Simulation summary

Compound & Case & Functional & Remark & Result \\
\hline
aminated monoclinic HfO2(001), with 3.8 bridging NH2 and 3.8 bridging OH per nm² & reaction Ru(tmm)(CO)3 → Ru(tmm)(CO)2* + CO (Ru(tmm)(CO)3 = tricarbonyl(trimethylenemethane)ruthenium), 1.06 nm² cell & ωB97M-V//r2SCAN+rVV10 & r2SCAN+rVV10 missed its lab check on barriers; a lower path may exist; a lower, reacted state exists; the slab has a lower form & Ea from the adsorbed state 1.50 eV \\
bare TiN(100) & reaction SiMe2(C2H4CF3)(NMe2) → C7H15F3NSi* + H* (by C-H scission, with the H going to the surface's N; SiMe2(C2H4CF3)(NMe2) = (dimethylamino)dimethyl(3,3,3-trifluoropropyl)silane), 1.16 nm² cell, gas at 10 Pa & transition-state theory on rev-vdW-DF2//r2SCAN+rVV10 & this method missed its lab check on sticking probabilities; crowded by its periodic images; with estimated vibrations & base-10 logarithm of the unimolecular rate constant from the adsorbed state in s⁻¹ at 250 °C 3.1 \\
clean W(110) surface & Mo(C6H6)2 adsorbed on a full inhibitor layer of butanethiol (bound by BuSH → C4H9S* + ½ H2; 6.1 per nm²), less one molecule per cell,, 1.48 nm² of surface per supercell & r2SCAN+rVV10 & not checked against measurements; a structure isn't fully relaxed; the reference layer relaxed to a lower form & molecular adsorption energy, E(surface + molecule) − E(surface) − E(molecule) -0.53 eV \\
dried amorphous SiO2, with strained, exposed Si and 1.4 free OH per nm² & reaction Mo(PhEt)2 → Mo(PhEt)* + PhEt (with further changes of bonds; Mo(PhEt)2 = bis(ethylbenzene)molybdenum), 1.45 nm² cell & HSE06-D3(BJ)//r2SCAN+rVV10 & not checked against measurements; one patch of a glass that a learned potential made; the slab has a lower form & net reaction energy with reactants and products at infinite separation and the surface annealed -0.24 eV \\
ruthenium (0001) surface with an ordered (2×2) oxygen adlayer in hcp hollows at 1/4 monolayer coverage & reaction Ru(EtCp)2 → C14H17Ru* + H* (by C-H scission, with the H going to the surface's O; Ru(EtCp)2 = bis(ethylcyclopentadienyl)ruthenium) at a full inhibitor layer of (dimethylamino)trimethylsilane (bound by SiMe3(NMe2) → SiC3H9* + C2H6N*; 1.1 per nm²), 1.76 nm² supercell, gas pressure 10 Pa & transition-state theory on rev-vdW-DF2//r2SCAN+rVV10 & not checked against measurements; from a constrained structure, not a true saddle; the inhibitors move aside, over an unknown barrier; the product can fall back, so it assumes a further step that takes 1 s; with estimated vibrations & base-10 logarithm of the per-site net rate in s⁻¹ at 150 °C, assuming no competing reactions -25.0; base-10 logarithm of the per-site net rate in s⁻¹ at 250 °C, assuming no competing reactions -23.0; base-10 logarithm of the per-site net rate in s⁻¹ at 350 °C, assuming no competing reactions -21.5 \\
clean Cu(111) surface & reaction SiH3(NSi2H6) → SiH3* + NSi2H6* at a full inhibitor layer of aniline (bound by aniline → C6H6N* + ½ H2; 5.4 per nm²), less one molecule per cell,, 1.48 nm² of surface per supercell & r2SCAN+rVV10 & not checked against measurements; includes a rearrangement of the surface; other bonds change too; the inhibitors move aside, over an unknown barrier & reaction energy from the separated reactants to the adsorbed products -0.17 eV \\